DFT results

Crystal; Space group; Theory; Mean imaginary dielectric constant ε₂ due to interband transitions at wavelengths of 800 to 2500 nm
tetragonal In4Rh5Hf; P4/mmm; r²SCAN; 28
tetragonal Al9TaSc2; P4/mmm; r²SCAN; 35